Calculated properties

Q: What does r²SCAN give for Mg2CdPbF8 (I4/mmm) (remark: doubtful: it includes the strain energy of another functional's geometry)?
A: The excess enthalpy over a mechanical mixture of P4/mmm MgCdF4 and P4/mmm MgPbF4 is 15.70 meV per atom.